[HSE06] ZnPbO₃ (space group No. 155), ordered, space group R32, 57% unlike pairs: energy relative to the R3c order = 8.644 meV/atom